Calculated properties

According to r2SCAN, amorphous tin zinc oxide with Sn:Zn = 1:2 (remark: a learned potential made the glass; not checked against measurements; this method's gaps are too narrow, to judge by measurements on In-Ga-Zn oxides; larger cells give narrower gaps) has a theoretical energy gap including band-tail states of 1.25 eV. At the DD-PBE0 on r2SCAN+rVV10 cells level, In2O3 (amorphous) (remark: a learned potential made the glass) shows a theoretical electronic gap with band tails included of 2.64 eV. According to DD-RSH-CAM (Thomas-Fermi range), amorphous indium zinc oxide with In:Zn = 1:2 (remark: a learned potential made the glass; this method's gaps are too wide, to judge by measurements; larger cells give narrower gaps) has a theoretical energy gap including band-tail states of 3.55 eV.